First-principles data

At the HISS level, the orthorhombic Pd₃Se₂ (100) surface (space group Cmcm) (7.1 Å film) shows a calculated energy band gap of 0.0 eV.

According to DFT-r2SCAN, the monoclinic Pb₂Sn₄S₃Se₃ (110) surface (space group P2/m) (3.6 Å film) has a calculated energy band gap of 0.7 eV.

According to DFT (LDA), the triclinic Cd₂CuP₂O₈ (001) surface (space group P-1) (19.5 Å film) has a calculated energy band gap of 1.1 eV.

At the HISS level, monoclinic CsAuSe₃ (space group C2/c) shows a calculated energy band gap of 2.5 eV.

According to HSEsol, the tetragonal ordered Ga₀.₂Al₀.₈N (100) surface (space group I-4) (13.9 Å film) has a calculated energy band gap of 2.0 eV.

According to DFT-HSE06, the tetragonal ZrNbGa (100) surface (space group I4/mmm) (7.6 Å film) has a calculated energy band gap of 0.0 eV.

At the DFT-PBEsol level, Ta3NbCo4P4 (space group Pm) shows a calculated energy band gap of 0.0 eV.

According to DFT-HSE06, rhombohedral Cs₃KNa₂P₃H₃ (space group R3) has a calculated energy band gap of 1.8 eV.

At the DFT (LDA) level, the rhombohedral NiSnSb (0001) surface (space group R-3m) (14.1 Å film) shows a calculated energy band gap of 0.0 eV.

According to DFT-PBEsol, the tetragonal Fe₄Ir (110) surface (space group I4/m) (4.6 Å film) has a calculated energy band gap of 0.0 eV.

According to HSEsol, the tetragonal BaPd₂InGe (100) surface (space group P4/nmm) (6.7 Å film) has a calculated energy band gap of 0.0 eV.

At the DFT-HSE06 level, marcasite-type NiSe2 (space group Pnnm) shows a calculated energy band gap of 0.0 eV.

According to HSE12s, In2MnHfTiS6 (space group C2) has a calculated energy band gap of 0.6 eV.

At the HSEsol level, the (010) surface of ErSeO3Cl (space group Pnma) (10.4 Å film) (remark: doubtful) shows a calculated energy band gap of 5.2 eV.

According to vdW-DF, tetragonal TiV₃Mo₈ (space group P-4m2) has a calculated energy band gap of 0.0 eV.

At the DFT-HSE06 level, the (110) surface of WMn2Ga (space group P4/mmm) (4.2 Å film) shows a calculated energy band gap of 0.0 eV.

According to GLLB-SC, orthorhombic TiSiO₄ (space group Cmmm) has a calculated energy band gap of 3.0 eV.

According to DFT-r2SCAN, tetragonal FeIr₄Zn (space group P4/mmm) (remark: not the ground state) has a calculated energy band gap of 0.0 eV.

According to HSEsol, the hexagonal Ti₃Ni₃GeSi₂ (10-10) surface (space group P-62m) (10.5 Å film) has a calculated energy band gap of 0.0 eV.

At the DFT-HSE06 level, hexagonal Mg₂Ga (space group P-62m) shows a calculated energy band gap of 0.0 eV.

At the DFT-HSE06 level, monoclinic Sn₄HfZr₃S₁₂ (space group Pm) shows a calculated energy band gap of 1.7 eV.

At the GW (G0W0 from PBEsol) level, rhombohedral CdZn₂S₂Se (space group R3m) shows a calculated energy band gap of 1.6 eV.

At the optPBE-vdW level, the trigonal Cu₂SnP₂ (11-20) surface (space group P-3m1) (5.7 Å film) shows a calculated energy band gap of 0.0 eV.

At the DFT-HSE06 level, the (010) surface of BiGaO3 (space group Pmc21) (11.8 Å film) shows a calculated energy band gap of 2.5 eV.